The reaction [C4H9S]* + Cu(hfac)2 → hfac* + [C4H9S]Cu(hfac) (Cu(hfac)2 = bis(hexafluoroacetylacetonato)copper) at a full inhibitor layer of butanethiol (bound by BuSH → C4H9S* + ½ H2; 6.1 per nm²), less one molecule per cell, on bare Cu(111) surface (in-plane cell area 1.48 nm², pressure of the gas 10 Pa) was studied in transition-state theory on rev-vdW-DF2//r2SCAN+rVV10 (remark: not checked against measurements; a surface atom is drawn up, over an unknown barrier; from a constrained structure, not a true saddle; the adsorbed precursor is ionized, so this holds only at about one per cell; the separated products may be too high; with estimated vibrations), where its log10(r$_{net}$ / s⁻¹) per site at 150 °C, competing reactions neglected equals -18.4, its log10(r$_{net}$ / s⁻¹) per site at 250 °C, competing reactions neglected equals -15.1 and its log10(r$_{net}$ / s⁻¹) per site at 350 °C, competing reactions neglected equals -12.8.